Calculated properties

## HoIr [Pm3̄m, cubic]
r²SCAN+rVV10 results
remark: in its own antiferromagnetic order; 4f moments left out
magnetic moment per atom: 0.0 μB/atom

## tetragonal KO2 [I4/mmm]
LAK results
magnetic moment per atom: 0.3 μB/atom